Computed values

At the HSE06 level, BaO (P63/mmc) shows a theoretical lowest direct bandgap of 3.48 eV. Experiment gives BaO (NaCl type, Fm-3m) a smallest direct gap of 3.98 eV (single crystal, 2 K, direct gap at X point).

At the HSEsol level, TiPtSi (#216) shows a theoretical electronic band gap of 1.68 eV.

According to r2SCAN, Pt₄AsS₇ (#10) has a shear modulus G of 32 GPa and an elastic modulus of 81 GPa.

According to PBEsol with the coupling to phonons, Pd6PH3 (P4mm) has a Sommerfeld coefficient of 8.45 mJ/(mol K²).

At the revTPSS level, ScZr₄Pd₅Pt₁₀ (#123) shows an E_form of -1.01 eV per atom.

At the strained cells' levels (r2SCAN, without spin-orbit coupling) level, ordered Cd₀.₅Zn₀.₅Sb (#14) shows a hole deformation potential of 1.9 eV.

At the r2SCAN level, Mg₄Cd₂SeS₅(112̄0) surface (#156) shows a VBM depth below vacuum of 6.06 eV.

According to r2SCAN, LiCa2NiN2 (P-4m2) has a theoretical density of 3.24 g/cm^3, a formation energy with respect to competing phases of 42 meV atom⁻¹, a cohesive energy of the solid of 4.07 eV per atom and a DOS at the Fermi level of 0.13 per eV per atom.

At the HSE06 with spin-orbit coupling level, HgMo₃Se₆ (#187) shows a theoretical electronic band gap of 0.68 eV.

According to r2SCAN, GaGeSi₃As(014) surface (#19) has a specific surface energy of 1.10 J/m².

At the Boltzmann equation in the hybrid HSE06 level, BaLaGaO₄ (#19) (temperature: 300) shows an orientationally averaged κph at T = 300 K from the BTE with HSE06 force constants of 1.75 W/m·K, a min. principal κL (300 K, BTE, HSE06) of 1.68 W/m·K, an anisotropy factor κ_lat(max)/κ_lat(min) at T = 300 K from the BTE with the HSE06 hybrid functional of 1.07, a HSE06 average phonon linewidth-to-frequency ratio at 300 K of 3.7 % and a coherence fraction κC/κL at 300 K (HSE06, BTE) of 26.75 %.

According to r2SCAN, Ag₂GaBSe₄ (#82) has a shear modulus G of 15 GPa and an elastic modulus of 42 GPa.